{"compound": "bare Ru(0001)", "system": "reaction C6H9* + H2 → BuCCH + H* at a full inhibitor layer of 1-hexyne (bound by BuCCH → C6H9* + ½ H2; 6.3 per nm²), 1.57 nm² cell, gas at 10 Pa", "method": "transition-state theory on r2SCAN+rVV10", "remark": "this method missed its lab check on layers' densities and losses", "Arrhenius activation energy of desorption of the gaseous product (250 °C) [eV]": 1.81, "log10 of the prefactor of desorption of the gaseous product in s⁻¹ (250 °C)": 20.9, "log10 of the rate constant of desorption of the gaseous product in s⁻¹ (250 °C)": 3.5}
{"compound": "bare (110) face of tungsten", "system": "NH3 adsorbed on a full inhibitor layer of aniline (bound by aniline → C6H6N* + ½ H2; 2.7 per nm²), lateral cell area: 1.48 nm²", "method": "rev-vdW-DF2//r2SCAN+rVV10", "remark": "r2SCAN+rVV10 missed its lab check on layers' densities and losses; includes a rearrangement of the surface", "molecular adsorption energy (negative if bound) [eV]": -0.30}
{"compound": "amorphous WO₃ with an OH density of 4.1 nm⁻², as a model of native W oxide", "system": "tetrakis(dimethylamido)hafnium adsorbed on a full inhibitor layer of butylphosphonic acid (bound by BuPO3H2 + OH* → PC4H10O3* + H2O; 1.4 per nm²), less one molecule per cell,, lateral cell area: 1.46 nm²", "method": "transition-state theory on optB88-vdW//r2SCAN+rVV10", "remark": "not checked against measurements; one patch of a glass that a learned potential made; with estimated vibrations", "Arrhenius activation energy of molecular desorption (250 °C) [eV]": 1.45, "log10 of the rate constant of molecular desorption in s⁻¹ (150 °C)": 5.4, "log10 of the rate constant of molecular desorption in s⁻¹ (250 °C)": 8.7, "log10 of the rate constant of molecular desorption in s⁻¹ (350 °C)": 10.9}
{"compound": "bare TiN(100) surface", "system": "reaction [C6H5N]H* + AlH3(NMe3) → [C6H5N]AlH2(NMe3)* + H2 (AlH3(NMe3) = trihydrido(trimethylamine)aluminium) at a full inhibitor layer of aniline (bound by aniline → C6H6N* + ½ H2; 4.5 per nm²), lateral cell area: 1.78 nm²", "method": "optB88-vdW//r2SCAN+rVV10", "remark": "not checked against measurements", "transition-state energy (relative to the separated reactants) [eV]": 1.87, "reaction energy (from the separated reactants to the adsorbed products) [eV]": 0.90, "reaction energy (from the separated reactants to the separated products) [eV]": 0.66}
{"compound": "amorphous SiO2 with 4.1 F per nm²", "system": "reaction Mo(PhEt)2 → Mo(PhEt)* + PhEt (Mo(PhEt)2 = bis(ethylbenzene)molybdenum), 1.45 nm² cell", "method": "optB88-vdW//r2SCAN+rVV10", "remark": "r2SCAN+rVV10 missed its lab check on barriers; a lower path may exist; a structure isn't fully relaxed; one patch of a glass that a learned potential made; the products lie above the transition state; the slab has a lower form", "transition-state energy (relative to the separated reactants) [eV]": 1.07}
{"compound": "OH-terminated disordered RuO₂ layer on Ru(0001) at 3.8 OH/nm², modelling native ruthenium oxide", "system": "bis(cyclopentadienyl)ruthenium adsorbed, lateral cell area: 1.57 nm²", "method": "transition-state theory on rev-vdW-DF2//r2SCAN+rVV10", "remark": "not checked against measurements; its electronic state is in doubt; one patch of a glass that a learned potential made", "Arrhenius activation energy of molecular desorption (250 °C) [eV]": 0.78, "log10 of the rate constant of molecular desorption in s⁻¹ (150 °C)": 7.3, "log10 of the rate constant of molecular desorption in s⁻¹ (250 °C)": 9.2, "log10 of the rate constant of molecular desorption in s⁻¹ (350 °C)": 10.3, "log10 of the rate constant of molecular desorption in s⁻¹ (450 °C)": 11.2}
{"compound": "amorphous HfO2 with 6.7 OH per nm²", "system": "reaction [C2H5O]* + Hf(MeCp)2Me(OMe) → Me* + [C2H5O]Hf(MeCp)2(OMe) (Hf(MeCp)2Me(OMe) = methoxo(methyl)bis(methylcyclopentadienyl)hafnium) at a full inhibitor layer of ethanol (bound by EtOH + OH* → C2H5O* + H2O; 5.9 per nm²), 1.19 nm² cell, gas at 10 Pa", "method": "transition-state theory on optB88-vdW//r2SCAN+rVV10", "remark": "not checked against measurements; a higher saddle may lie on the way; one patch of a glass that a learned potential made; with estimated vibrations", "log10 of the net rate per site in s⁻¹, ignoring competing reactions (150 °C)": -34.5, "log10 of the net rate per site in s⁻¹, ignoring competing reactions (250 °C)": -28.7, "log10 of the net rate per site in s⁻¹, ignoring competing reactions (350 °C)": -24.7}
{"compound": "4H-SiC(0001), with one H on each top Si atom", "system": "MoF6 adsorbed, 0.98 nm² cell", "method": "HSE06-D3(BJ)//r2SCAN+rVV10", "remark": "not checked against measurements; an electron probably moves on adsorption; on the hexagonally stacked one of this polytype's two terraces", "molecular adsorption energy (negative if bound) [eV]": -0.31}
{"compound": "a-Ta₂O₅ (4.7 OH nm⁻²) bearing Mo(cht)(CO)₂* from Mo(cht)(CO)₃ → Mo(cht)(CO)₂* + CO", "system": "reaction Mo(cht)(CO)2* + H2 → Mo(cht)(CO)(H2)* + CO, lateral cell area: 1.27 nm²", "method": "ωB97M-V//r2SCAN+rVV10", "remark": "not checked against measurements; one patch of a glass that a learned potential made; the ligand could probably leave far faster unaided; the slab has a lower form", "activation barrier (from the adsorbed state) [eV]": 1.58, "transition-state energy (relative to the separated reactants) [eV]": 1.42}
{"compound": "bare (111) face of copper", "system": "bis(ethylcyclopentadienyl)ruthenium adsorbed on a full inhibitor layer of 1-hexene (bound by BuCHCH2 → C6H11* + ½ H2; 2.7 per nm²), less one molecule per cell,, lateral cell area: 1.48 nm²", "method": "r2SCAN+rVV10", "remark": "the inhibitors move aside, over an unknown barrier", "shortest distance from the molecule's C to the surface's Cu [Å]": 2.76, "height of the precursor's Ru above the undisturbed layer's top heavy atom [Å]": -0.3, "net Bader charge of the adsorbed molecule [e]": -0.03}
{"compound": "Mo(110) surface covered by half a monolayer of oxygen on triply coordinated sites in a (2×1) pattern", "system": "reaction HfCl4 → HfCl3* + Cl* at a full inhibitor layer of (dimethylamino)trimethylsilane (bound by SiMe3(NMe2) → SiC3H9* + C2H6N*; 1.1 per nm²), less one molecule per cell,, lateral cell area: 1.82 nm²", "method": "rev-vdW-DF2//r2SCAN+rVV10", "remark": "not checked against measurements", "reaction energy (from the separated reactants to the adsorbed products) [eV]": -2.42}
{"compound": "bare (001) face of TiSi₂ in the C54 structure (Strukturbericht notation)", "system": "reaction C4H9S* + H2O → BuSH + OH* at a full inhibitor layer of butanethiol (bound by BuSH → C4H9S* + H*; 5.1 per nm²), lateral cell area 1.57 nm², under 10 Pa of gas", "method": "transition-state theory on r2SCAN+rVV10", "remark": "this method missed its lab check on layers' densities and losses; a higher saddle may lie on the way; the loss may only thin the layer; the slab has a lower form", "log10 of the net rate per site in s⁻¹, ignoring competing reactions (150 °C)": -1.9, "log10 of the net rate per site in s⁻¹, ignoring competing reactions (250 °C)": -1.2, "log10 of the net rate per site in s⁻¹, ignoring competing reactions (350 °C)": -0.8, "log10 of the net rate per site in s⁻¹, ignoring competing reactions (450 °C)": -0.6}
{"compound": "OH-covered wurtzite CoO(0001) (5.7 bridging OH/nm²) as a model for the native oxide on Co", "system": "reaction Mo(NtBu)2(NMe2)2 → Mo(NtBu)2(NMe2)* + NMe2* (Mo(NtBu)2(NMe2)2 = bis(tert-butylimido)bis(dimethylamido)molybdenum), lateral cell area 1.40 nm², under 10 Pa of gas", "method": "transition-state theory on r2SCAN+rVV10", "remark": "this method missed its lab check on sticking probabilities; a lower path may exist; the product can fall back, so it assumes a further step that takes 1 s; with estimated vibrations", "log10 of the net rate per site in s⁻¹, ignoring competing reactions (150 °C)": -3.8, "log10 of the net rate per site in s⁻¹, ignoring competing reactions (250 °C)": -4.6, "log10 of the net rate per site in s⁻¹, ignoring competing reactions (350 °C)": -7.0, "log10 of the net rate per site in s⁻¹, ignoring competing reactions (450 °C)": -8.7}
{"compound": "bare Co(0001)", "system": "reaction C4H9S* + H2 → BuSH + H* at a full inhibitor layer of butanethiol (bound by BuSH → C4H9S* + ½ H2; 6.1 per nm²), 1.47 nm² cell, gas at 10 Pa", "method": "transition-state theory on r2SCAN+rVV10", "remark": "this method missed its lab check on layers' densities and losses; a higher saddle may lie on the way; a lower path may exist; the saddle may be that of another motion", "log10 of the net rate per site in s⁻¹, ignoring competing reactions (150 °C)": -10.8, "log10 of the net rate per site in s⁻¹, ignoring competing reactions (250 °C)": -7.8, "log10 of the net rate per site in s⁻¹, ignoring competing reactions (350 °C)": -6.0, "log10 of the net rate per site in s⁻¹, ignoring competing reactions (450 °C)": -4.7}
{"compound": "amorphous Al₂O₃ with 7.2 OH per 100 Å² of surface", "system": "reaction SiHCl3 → SiHCl2* + Cl* (with one of the surface's OH pulled off it and onto the Si, so that the unit has no bond to the surface), lateral cell area: 1.11 nm²", "method": "ωB97M-V//r2SCAN+rVV10", "remark": "not checked against measurements; a product has no bond to the surface, and might desorb; one patch of a glass that a learned potential made; other bonds change too; the slab has a lower form", "reaction energy (from the separated reactants to the adsorbed products) [eV]": -1.23}
{"compound": "Si₀.₅Ge₀.₅(100)-2×1 surface with one hydrogen atom bonded to each end of every dimer", "system": "reaction Ru(dmbd)(CO)3 → Ru(dmbd)(CO)2* + CO (Ru(dmbd)(CO)3 = tricarbonyl(2,3-dimethylbutadiene)ruthenium), lateral cell area 1.22 nm², under 10 Pa of gas", "method": "transition-state theory on HSE06-D3(BJ)//r2SCAN+rVV10", "remark": "r2SCAN+rVV10 missed its lab check on sticking probabilities; one random arrangement of the alloy; with estimated vibrations", "Arrhenius activation energy of the reaction from the adsorbed state (250 °C) [eV]": 1.64, "log10 of the rate constant of the reaction from the adsorbed state in s⁻¹ (250 °C)": -2.0, "log10 of the reverse rate constant in s⁻¹ (250 °C)": 3.9, "log10 of the reaction probability per collision (250 °C)": -14.1}
{"compound": "amorphous Si3N4 with 4.3 NH2 and 4.3 NH per nm²", "system": "reaction [C5H7O2]* + Ru(cymene)(chd) → [C5H7O2]Ru(cymene)* + chd (Ru(cymene)(chd) = (1,3-cyclohexadiene)(p-cymene)ruthenium) at a full inhibitor layer of acetylacetone (enol) (bound by Hacac + NH2* → C5H7O2* + NH3; 3.4 per nm²), less one molecule per cell,, 1.16 nm² cell, gas at 10 Pa", "method": "transition-state theory on optB88-vdW//r2SCAN+rVV10", "remark": "not checked against measurements; a spectator ligand has slipped on or left its metal; crowded by its periodic images; from a constrained structure, not a true saddle; its edge-sharing tetrahedra may be unusually reactive; one patch of a glass that a learned potential made; the products lie above the transition state; the slab has a lower form; with estimated vibrations", "log10 of the net rate per site in s⁻¹, ignoring competing reactions (150 °C)": -18.0, "log10 of the net rate per site in s⁻¹, ignoring competing reactions (250 °C)": -14.6, "log10 of the net rate per site in s⁻¹, ignoring competing reactions (350 °C)": -12.3}
{"compound": "amorphous MoO3 with 4.1 OH per nm² (a model of molybdenum's native oxide), carrying the product of Ru(cymene)(chd) → Ru(cymene)* + chd", "system": "reaction Ru(cymene)* + H2 → Ru(H2)* + cymene, 1.46 nm² cell, gas at 10 Pa", "method": "transition-state theory on rev-vdW-DF2//r2SCAN+rVV10", "remark": "not checked against measurements; a lower path may exist; from a constrained structure, not a true saddle; includes a rearrangement of the surface; one patch of a glass that a learned potential made; the precursor's own reaction is doubtful; with estimated vibrations", "Arrhenius activation energy of the reaction from the adsorbed state (250 °C) [eV]": 1.33, "log10 of the rate constant of the reaction from the adsorbed state in s⁻¹ (250 °C)": 1.4}